[r²SCAN on r²SCAN+rVV10 geometries] bare Rh(111) surface, surface Rh atom (bonded to 9 Rh, and to C of the adsorbate; 0.1 Å above the adsorbate-free surface's top heavy atom; one of 5 alike) beside the adsorbed product of the step W(CO)5* → W(CO)4* + CO* (earlier: W(CO)6 dissociates at its bond to CO), adsorption density 1.01 nm⁻² (remark: the product may have lower forms): Bader charge on Rh in the ground state = 0.06 e, Bader charge on core-ionised Rh, counting the hole's positive charge = -0.07 e, range (max − min) of Rh 3d5/2 shifts over like atoms in the initial-state approximation = 0.15 eV
[r²SCAN+rVV10] OH-terminated α-cristobalite SiO2(101) with 4.9 single Si-OH groups per nm², band of the O-H stretch of OH bonded to Si (2 modes per cell) at the reacting site before the step O-H* + Ru(EtCp)(dmpd) → O-Ru(EtCp)* + Hdmpd (dmpd = 2,4-dimethylpentadienyl), cell area 1.6 nm²: average bond length for the stretching mode = 0.964 angstrom, longitudinal Cartesian force constant between the bonded atoms = 48.9 eV/Å²
[ωB97M-V//ωB97X-D3(BJ)] dissociative electron attachment to gas-phase GeHI2 yielding GeHI⁻ + I (remark: not checked against measurements): 0 K thermochemical limit for the reaction = -0.22 eV
[HSE06 on r²SCAN geometries] amorphous indium-zinc oxide (1:1 In:Zn), O atom (bonded to 2 In and 2 Zn; 3.53 Å from the defect) at an O vacancy (charge 0; the missing O was bonded to 1 In and 3 Zn; nearest metals In at 1.5 Å, Zn at 1.7 Å, Zn at 2.4 Å, Zn at 2.4 Å and In at 3.4 Å) (remark: such values missed their lab check; a learned potential made the glass): ¹⁷O C_Q = 2.57 MHz
[PBEsol ΔSCF on HSE06 geometries] model 2 of the amorphous SiO2/amorphous InGaZnO4 heterostructure, O atom (bonded to 1 Si at 1.65 Å and 2 Zn at 1.87 to 2.08 Å; 0.1 Å into the amorphous InGaZnO4 from the interface) in a stack (remark: atoms' shifts narrowly missed their lab check; one small model of the interface): oxygen 1s binding energy minus its average over the interior of the amorphous InGaZnO4 layer = 1.38 eV, initial-state shift ΔEB of the O 1s level relative to its mean in the interior of the amorphous InGaZnO4 = 0.60 eV, final-state screening component of the O 1s XPS shift from the mean line in the bulk-like region of the amorphous InGaZnO4 = 0.78 eV
[ωB97M-V//ωB97X-D3(BJ)] dissociative electron attachment to gas-phase AlI2 yielding AlI⁻ + I (remark: not checked against measurements): 0 K thermochemical limit for the reaction = 1.10 eV
[rev-vdW-DF2] isolated gold adatom on an unsupported 2H-WTe2 monolayer (remark: such values missed their lab check): (+1/0) CTL above the VBM = -0.05 eV, (+1/0) CTL below the CBM = 1.15 eV, position of the +1/0 defect transition level relative to E_vac = -4.95 eV, (0/−1) CTL above the VBM = 0.83 eV, (0/−1) CTL below the CBM = 0.26 eV, position of the 0/-1 defect transition level relative to E_vac = -4.06 eV
[LAK with a full core hole on r²SCAN geometries] amorphous InGaZnO4, O atom (neighbours Ga at 1.90 Å (which has 4 O), In at 2.18 Å (5 O), In at 2.23 Å (6 O), In at 2.56 Å (6 O)), non-defective cell, melt-quench realization 5, spectrum broadened by 1 eV, photon energies calibrated using the experimental ZnO peak (remark: not checked against measurements; a learned potential made the glass): O K-edge absorption intensity at the top of peak 1 of 2 (as a cross section) = 1.29 Mb, cross section at the 2nd of 2 maxima in the O K-edge NEXAFS = 0.67 Mb
[ωB97M-V//ωB97X-D3(BJ)] gaseous BCl2Br, name: bromodichloroborane: Br 4p character of the orbital vacated on vertical ionization = 77 %, Cl 3p character of the orbital vacated on vertical ionization = 23 %, root-mean-square (RMS) radius of the orbital from which the electron is removed in vertical ionization = 1.8 angstrom
[PBE0-D3(BJ)//ωB97X-D3(BJ)] the gas-phase dissociative ionization e⁻ + GaCl2(OSiMe3) → GaCl(OSiMe3)⁺ (rearranged) + Cl + 2 e⁻ (remark: not checked against measurements): 0 K thermochemical limit for the reaction = 10.18 eV
[r²SCAN+rVV10//rev-vdW-DF2] the reaction H2* + Cl* → HCl* + H* on Cu(111) (remark: the same calculation in rev-vdW-DF2 missed its lab check): activation energy relative to the separately adsorbed reactants = 1.03 eV
[r²SCAN ΔSCF] a-InGaZnO (In:Ga:Zn = 1:4:1), O atom (of a hydroxyl; neighbours Ga at 1.90 Å (which has 5 O), Ga at 2.00 Å (6 O); H at 0.963 Å; 0.96 Å from the defect) at interstitial H (charge -1; as a hydroxyl; nearest metals Ga at 2.4 Å, Ga at 2.4 Å, Ga at 2.5 Å, In at 2.7 Å and In at 2.9 Å) (remark: a learned potential made the glass; metals trap two of the electrons, and in HSE06 such forms are almost never as stable as charge +1; includes a lasting rearrangement of the glass; without the cell's charged background, about 0.2 eV higher per unit of positive charge): O 1s XPS binding energy shift vs. the mean over O atoms in the defect-free film = 1.13 eV
[GGA-PBEsol] (-201) twin boundary in monoclinic HfO2 (remark: not checked against measurements): separation work = 1.87 J/m^2
[r²SCAN+rVV10] Hf0.5Zr0.5O2:(Sc,Ta) in the polar Pca2₁ phase, on 3.12% and 3.12% of cation sites respectively, zero pressure, single Hf15Zr15ScTaO64 SQS realization, uniform (no nucleation or domain walls) switching via Pbcm with through-plane O displacement past the cations (remark: this method missed its lab check; real films switch at far lower fields): intrinsic coercive field for forward switching, from the steepest slope of the energy path = 15.6 MV/cm, intrinsic Ec from the steepest slope of the path (backward) = 15.6 MV/cm
[r²SCAN+rVV10] clean Si(001)-2×1, with its top layer of Ge, reaction Ge2H6(g) → GeH3* + GeH3* (dissociative adsorption; the two halves go to facing atoms of two dimer rows) at whichever two nearby dimer atoms give the lowest path (bare Ge and bare Ge), 2.36 nm² cell: zero-point correction to Ea from the adsorbed state = 0.01 eV, zero-point energy correction to the transition-state energy relative to the separated reactants = 0.01 eV, zero-point vibrational energy (ZPVE) correction to the adsorption energy of the reactant before it reacts = 0.00 eV, ΔE_ZPE of the product state, referenced to the separated reactants = 0.04 eV
[r²SCAN-D4//ωB97X-D3(BJ)] the gas-phase ion-pair formation e⁻ + SiF2(NMe2) → SiF2⁻ + NMe2⁺ + e⁻ (remark: not checked against measurements; a ground state's spin is unsure; the ion is taken intact, though it has a lower isomer): 0 K thermochemical limit for the reaction = 10.28 eV
[PBE0-D3(BJ)//ωB97X-D3(BJ)] the gas-phase dissociative electron attachment e⁻ + SiH2(NMe2) → SiH(NMe2) + H⁻ (remark: not checked against measurements): 0 K thermochemical limit for the reaction = 1.64 eV
[RPBE on r²SCAN geometries] Cl-passivated Si(111) (one Cl per top-layer Si), recoil ejection of SiCl from the surface, kick 25° from the outward normal at a random open azimuth to the group SiCl as a whole, which has 3 Si-Si bonds to the surface and whose Si lies 2.06 Å below the highest atom, 1.15 nm² cell at 0 K (remark: the same calculation in r2SCAN missed its lab check on differences between elements' cohesive energies): neutral SiCl removal energy at frozen geometry = 5.08 eV
[harmonic transition-state theory on r²SCAN+rVV10//rev-vdW-DF2] elementary step AlH(CH3)2F* + * → AlH(CH3)F* + CH3* on Al-terminated Al3Ti(110) (remark: the same calculation in rev-vdW-DF2 missed its lab check on barriers): log10 of the forward rate constant in s⁻¹ at 200 °C = 9.9, log10 of the forward rate constant in s⁻¹ at 300 °C = 10.1, log10 of the forward rate constant in s⁻¹ at 400 °C = 10.2, lg(k_rev/s⁻¹) at 300 °C, site-normalised, unit coverages = 9.3
[transition-state theory on HSE06-D3(BJ)//r²SCAN+rVV10 with a ωB97M-V cluster correction] otherwise H-terminated Ge(110), reaction GeH3C4H9(g) → GeH2C4H9* + H* (dissociative adsorption) at two bonded surface atoms (bare Ge and bare Ge), 1.36 nm² surface cell (remark: r2SCAN+rVV10 missed its lab check on barriers): common logarithm of the rate constant in s⁻¹ for the adsorbed reactant to cross the barrier at 300 °C = 5.6, common logarithm of the rate constant in s⁻¹ for the adsorbed reactant to cross the barrier at 400 °C = 6.6, common logarithm of the rate constant in s⁻¹ for the adsorbed reactant to cross the barrier at 500 °C = 7.4
[RPBE//r²SCAN+rVV10] bare MgO(100), ligand transfer O* + CCl4 → O-CCl3* + Cl*, which hands Cl to a top Mg atom (originally bonded to 5 O), 1.41 nm² cell (remark: not checked against measurements; the ligand ends on another atom): E(product) − E(separated reactants) = -0.36 eV
[PBE0-D3(BJ)] gas-phase reaction ZrCl4(NH2Me) → ZrCl4 + MeNH2 (remark: not checked against measurements): BDE_298 = 102.8 kJ mol⁻¹, reaction entropy at 298 K and 1 bar = 149 J/(mol K)
[HSE06-D3//r²SCAN+rVV10] Ru(EtCp)2 adsorbed on hydroxylated wurtzite ZnO(10-10), with 3.0 terminal OH, 3.0 bridging OH and 3.0 H2O per nm², coverage 0.75 per nm², intact (remark: not checked against measurements): E_slab+ads − E_slab − E_ads,free = -0.93 eV
[optB88-vdW//r²SCAN+rVV10] pristine Ru(0001), reaction [C4H9S]* + AlMe2(OiPr) → Me* + [C4H9S]AlMe(OiPr)* (AlMe2(OiPr) = isopropoxodimethylaluminium) at a full inhibitor layer of butanethiol (bound by BuSH → C4H9S* + ½ H2; 5.7 per nm²), less one molecule per cell,, 1.57 nm² supercell (remark: not checked against measurements; the separated products may be too high): energy of the separated products relative to the separated reactants = 1.19 eV
[DD-PBE0 on HSE06 geometries] anatase TiO2, Y at the Ti position, charge +1, spin 1, about D2d symmetry, nucleus: Y with 6 O at 2.14 to 2.33 Å, part of the defect, 2.33 Å from the atom with the most spin (remark: a lower, rearranged state exists; the isotropic part lacks core polarization): A_iso(⁸⁹Y) = 4.72 MHz, ⁸⁹Y uniaxial hyperfine constant (A∥ − a_iso)/2 = 0.31 MHz
[rev-vdW-DF2] the reaction cyclo[CCCCHCHCH]* → CCHCHCHCC* on Mo(321) (remark: this method missed its lab check; the barrier may be too low, as DFT didn't follow the whole path): reaction barrier measured from the adsorbed reactant = 0.50 eV
[r²SCAN + T-matrix and Boltzmann transport] 4H-SiC, Al at the C position, 4H, C(h) site, charge state +1, 2 unpaired electrons, free-carrier scattering neglected, directionally averaged (remark: this method missed its lab check on dopants that give free carriers; the defect's scattering is probably a little low; leaves out scattering by the defect's spin or reorientation): phononic thermal conductivity at room temperature with 1 × 10¹⁷ defects per cubic centimeter = 426 W/(m·K), phononic thermal conductivity at room temperature with 1 × 10¹⁸ defects per cubic centimeter = 405 W/(m·K), lattice thermal conductivity (LTC) with 1 × 10^19 defects/cm^3 at room temperature = 309 W/(m·K), κ_latt(300 K) at a defect concentration of 1×10²⁰ cm⁻³ = 159 W/(m·K)
[r2SCAN meta-GGA] a-InGaZnO (In:Ga:Zn = 2:1:2), O atom (bonded to 1 In, 1 Ga and 1 Zn at 1.82 to 2.06 Å), quenched, defect-free, sample ID 1 (remark: such values missed their lab check; a learned potential made the glass; the sign means little, as η is near 1): ¹⁷O C_Q = 5.03 MHz, asymmetry parameter η of the electric field gradient tensor = 0.91
[LC-ωPBE-D3(BJ)/SMD//B3LYP-D4 with no outer waters] the aqueous equilibrium [Fe(CN)5(H2O)]³⁻ + CN⁻ ⇌ [Fe(CN)6]⁴⁻ + H2O, ligand, in any protonation state: cyanide (remark: the same calculation in ωB97M-V/SMD missed its lab check; the method's mean absolute error on like measurements is 8.8 log units; a species may have a lower form): log10 K_assoc at T = 25 °C = 12.9
[r²SCAN+rVV10] a free-standing (110) film of 3 cation layers cut from non-polar orthorhombic (Pbcn) ZrO2, indexed on a 5.0 × 5.6 × 5.2 Å cell, bare (remark: not checked against measurements; the Pbcn crystal isn't quite a minimum; it may have no barrier to the lower form; only metastable): surface stress component parallel to the 5.18 Å lattice vector (positive = tensile) = 0.02 N/m, surface stress in the in-plane direction orthogonal to the 5.18 Å edge of the surface cell (positive values tensile) = 3.39 N/m, magnitude of the surface stress fxy (x along the 5.18 Å cell edge) = 0.03 N/m
[r2SCAN meta-GGA] Gd-doped zinc-blende AlN (4.17% of cations replaced), fully relaxed, single Al46Gd2N48 SQS (remark: not checked against measurements): a = 4.410 angstrom
[rev-vdW-DF2] Ge in place of one Si atom 1.5 Å below the Si-terminated IrSi(011) surface, axes b < a < c: Δz of Ge from the topmost clean-surface atoms (positive outward) = -1.56 angstrom, Δr(Ge) relative to the lattice site = 0.12 angstrom, distance between Ge and the closest Ir atom = 2.49 angstrom, distance between Ge and the closest Si atom = 2.63 angstrom, Bader charge on Ge = 0.52 e, largest host-lattice atomic displacement u_max = 0.19 angstrom